First-principles data

With r2SCAN+rVV10, we obtain for the reaction CH3* + H* → CH4(g) (recombinative desorption) at two neighbouring top atoms (Ga-CH3 and Ga-H) on otherwise H-covered GaN(0001), strained by −3.0% in its plane (H on three top atoms in four, 0.99 nm² cell) a d(C–H) at the TS (bond formed) of 1.32 Å, a TS bond length of the Ga–C bond that is cleaved of 2.20 Å, a TS bond length of the Ga–H bond that is cleaved of 1.99 Å and a lower bound on the imaginary vibrational wavenumber of the transition state of 978 cm^-1.
With LAK on r2SCAN geometries, we obtain for a Ga atom (neighbours O at 1.83, 1.85, 1.92 and 1.97 Å; nearest metal Ga at 2.85 Å; 4.82 Å from the defect) at an O vacancy holding one H (charge 0; as H on metal; the missing O was bonded to 3 Ga; nearest metals Ga at 1.9 Å, Ga at 2.0 Å, Ga at 2.4 Å, Ga at 3.4 Å and Ga at 3.6 Å) in amorphous Ga2O3 (remark: not checked against measurements; a learned potential made the glass; it may ionize in a larger cell; the isotropic part lacks core polarization; this form is never the stable one in HSE06) an A_iso(⁶⁹Ga) of 377 MHz, a smallest-magnitude principal component of the ⁶⁹Ga HFC tensor of 372 MHz, a principal ⁶⁹Ga hyperfine coupling constant of intermediate magnitude of 373 MHz and a largest-magnitude principal value of the ⁶⁹Ga hyperfine tensor of 386 MHz.